DFT results

Compound, Symmetry, Functional, Bulk modulus [GPa]
CaGe₅(P₂Se₆)₃, Pc, r2SCAN+rVV10, 22
HfGa, P4/mmm, DFT (r2SCAN), 122
Tl2PdAs4Se6S2, P-1, r2SCAN+rVV10, 23
CsAuP, C2/m, DFT (r2SCAN), 24